First-principles data

Zn2CdMgO4 [Pm]; WC; hole effective mass (harmonic mean over directions) 0.533 m_e
Cu2InAlO4 [P2/m], -0.8% biaxial strain in the (001) plane; DFT (PBE); hole effective mass (harmonic mean over directions) 1.178 m_e; E_strained − E_unstrained 1.329 meV per atom; average in-plane stress (σxx + σyy)/2 (tensile > 0) -1.998 GPa
GeSn2ZnO4 [P4/nmm]; rVV10; hole effective mass (harmonic mean over directions) 1.371 m_e
Zn2Mg3O5 [R-3m], biaxially strained by -1.5% in the (0001) plane; DFT (PBE); hole effective mass (harmonic mean over directions) 1.178 m_e; E_strained − E_unstrained 4.897 meV per atom; average in-plane stress (σxx + σyy)/2 (tensile > 0) -5.430 GPa
AlGaSe3 [C2/m]; PBEsol+D3(BJ) (remark: doubtful: the gap is so narrow that the bands may be inverted); hole effective mass (harmonic mean over directions) 0.385 m_e
Ta2LiKO6 [R3]; DFT (PBE) (remark: doubtful); hole effective mass (harmonic mean over directions) 1.893 m_e
Ga2AlAs3 [P3m1], +2.4% biaxial strain in the (0001) plane; PW91; hole effective mass (harmonic mean over directions) 0.460 m_e
Al2BeO4 [Pnma], shear strain of +3.38% between the [001] and [100] directions; DFT (PBE); hole effective mass (harmonic mean over directions) 1.143 m_e; E_strained − E_unstrained 4.139 meV per atom; shear stress 4.674 GPa
rutile (TiO2), biaxially strained by +2.4% in the (110) plane; DFT (PBEsol); hole effective mass (harmonic mean over directions) 3.058 m_e; vs measured: unstrained TiO2 (anatase, I41/amd): hole mass = 0.8 m_e (298 K)
CdI2-type HfSe2, biaxially strained by -0.5% in the (0001) plane; vdW-DF2; hole effective mass (harmonic mean over directions) 0.636 m_e; E_strained − E_unstrained 0.579 meV per atom; average in-plane stress (σxx + σyy)/2 (tensile > 0) -0.679 GPa
Zn3Na2Te4 [P-43m], biaxially strained by +1% in the (111) plane; DFT-LDA; hole effective mass (harmonic mean over directions) 0.229 m_e; E_strained − E_unstrained 0.457 meV per atom; average in-plane stress (σxx + σyy)/2 (tensile > 0) 0.273 GPa
InAl2PAs2 [I-4m2], at 2 GPa; GLLB-SC; hole effective mass (harmonic mean over directions) 0.268 m_e
AgAu7O4 [P2/m]; DFT (PBEsol); hole effective mass (harmonic mean over directions) 0.284 m_e
Zn4GeSi3N8 [P-4], biaxially strained by -0.8% in the (110) plane; r2SCAN meta-GGA (remark: doubtful); hole effective mass (harmonic mean over directions) 1.288 m_e
marcasite-type RuAs2 [Pnnm], -0.75% uniaxial strain parallel to [010]; DFT (PBEsol) (remark: doubtful); hole effective mass (harmonic mean over directions) 0.193 m_e
ZnPb2F6 [I4/mmm]; optB88-vdW; hole effective mass (harmonic mean over directions) 1.211 m_e
Al2YBN4 [P3m1]; DFT (PBE); hole effective mass (harmonic mean over directions) 0.693 m_e
Pb3ZrF10 [Pmmm]; DFT-LDA; hole effective mass (harmonic mean over directions) 1.671 m_e
Co7MgO8 [P3m1]; LDA+U (remark: not the ground state); hole effective mass (harmonic mean over directions) 0.760 m_e; largest on-site spin moment 2.718 μ_B
BaCaF4 [P4/mmm], +3% biaxial strain in the (001) plane, other dimensions held; DFT-LDA (remark: doubtful); hole effective mass (harmonic mean over directions) 2.422 m_e
PbRb2O2 [P2_12_12_1]; DFT (PBEsol); hole effective mass (harmonic mean over directions) 2.890 m_e; polycrystalline shear modulus in the Voigt-Reuss-Hill approximation 12.36 GPa; E_VRH 30.61 GPa; VRH Poisson's ratio 0.238; longitudinal acoustic velocity (polycrystalline average) 2.546 km/s
Al3Ga2P5 [I-4m2], pressure: 6 GPa; PW91; hole effective mass (harmonic mean over directions) 0.304 m_e
AlGaAsSb [R3m], biaxially strained by +3% in the (0001) plane; DFT (PBEsol) (remark: doubtful: the gap is so narrow that the bands may be inverted); hole effective mass (harmonic mean over directions) 0.096 m_e
TiSnS2Se2 [P3m1]; rSCAN (remark: doubtful: the gap is so narrow that the bands may be inverted); hole effective mass (harmonic mean over directions) 0.200 m_e